Calculated properties

uncovered (0001) face of cobalt, surface Co atom (bonded to H and 9 Co; level with the adsorbate-free surface's top heavy atom; one of 6 alike) beside reacted AsH3 (split into As (on Co) and 3 × H (on Co)), adsorbate coverage of 1.19 per nm²
functional: RPBE ΔSCF on r2SCAN+rVV10 geometries
remark: its lab check passed, but had no case like this; its calibration, in a metal, may not carry over; other products may be lower; about the mean of a spin-split line
core-level Co 2p3/2 binding energy (from the Fermi level, calibrated to one measured line): 778.15 eV

amorphous SiO2 with 4.1 OH per nm², Co atom (in a molecule with no bond to the surface; bonded to 5 C and Co; one of 2 alike) of intact adsorbed dicobalt hexacarbonyl tert-butylacetylene, coverage 0.69 per nm²
functional: r2SCAN ΔSCF on r2SCAN+rVV10 geometries
remark: its lab check passed, but had no case like this; one small patch, and a learned potential made the glass; the surface is metastable, as it has a lower form; its calibration, in a metal, may not carry over; less sure for a transition metal in a compound
core-level Co 2p3/2 binding energy (from the vacuum level of the adsorbate-free surface, calibrated to one measured line): 786.21 eV

uncovered (110) face of molybdenum, Co atom (bonded to 7 C, and to 3 Mo of the surface) of intact adsorbed CoCp(CO)2, adsorbate coverage of 0.89 per nm²
functional: RPBE ΔSCF on r2SCAN+rVV10 geometries
remark: its lab check passed, but had no case like this; its calibration, in a metal, may not carry over; less sure for a transition metal in a compound
core-level Co 2p3/2 binding energy (from the Fermi level, calibrated to one measured line): 779.21 eV

bare CoSi2(111) slab whose topmost trilayer is Si–Co–Si, surface Co atom (bonded to 7 Si, and to Si of the adsorbate; 0.4 Å below the adsorbate-free surface's top heavy atom) beside reacted SiCl4 (split into Cl2Si (on Co) and 2 × Cl (on Co and Si)), adsorbate coverage of 0.91 per nm²
functional: r2SCAN ΔSCF on r2SCAN+rVV10 geometries
remark: its lab check passed, but had no case like this; its calibration, in a metal, may not carry over; other products may be lower
core-level Co 2p3/2 binding energy (from the Fermi level, calibrated to one measured line): 778.98 eV

uncovered (110) face of tungsten, Co atom (in C6H5CoO; bonded to 6 C, and to 3 W of the surface) of the adsorbed product of the step CoCp(CO)2 → Co(C5H5)(CO)* + CO*, adsorbate coverage of 0.88 per nm²
functional: PBEsol ΔSCF on r2SCAN+rVV10 geometries
remark: its lab check passed, but had no case like this; its calibration, in a metal, may not carry over; the product may have lower forms; less sure for a transition metal in a compound
core-level Co 2p3/2 binding energy (from the Fermi level, calibrated to one measured line): 779.04 eV

Ir(111)-(2×2)-O (θ = 1/4, fcc sites), Co atom (bonded to H, 5 C and Co) of intact adsorbed dicobalt hexacarbonyl tert-butylacetylene, adsorbate coverage of 0.98 per nm²
functional: PBEsol ΔSCF on r2SCAN+rVV10 geometries
remark: its lab check passed, but had no case like this; its calibration, in a metal, may not carry over; at best metastable, as a reacted form is lower; less sure for a transition metal in a compound
core-level Co 2p3/2 binding energy (from the Fermi level, calibrated to one measured line): 780.33 eV

bare Cu(111), Co atom (bonded to 7 C, and to Cu of the surface) of intact adsorbed CoCp(CO)2, coverage 1.14 per nm²
functional: r2SCAN ΔSCF on r2SCAN+rVV10 geometries
remark: its lab check passed, but had no case like this; its calibration, in a metal, may not carry over; less sure for a transition metal in a compound
core-level Co 2p3/2 binding energy (from the Fermi level, calibrated to one measured line): 779.09 eV